Calculated properties

At the ωB97M-V/SMD//B3LYP-D4 level, the first intermediate in the aqueous cleavage of the Si-N bond of Si(OSiH3)(NH2)2-NHSiH3 (a cluster model of silicon oxynitride) by HO2⁻ (keeping its O-O bond) (3 further explicit waters, etchant at 1 mol/L, associative path; at this point: adduct) shows a Wiberg bond order (WBO) of the silicon–nitrogen bond to the leaving group of 0.74, an IAO charge on the central Si atom of 1.72 e and an IAO partial charge of the leaving nitrogen atom of -1.17 e.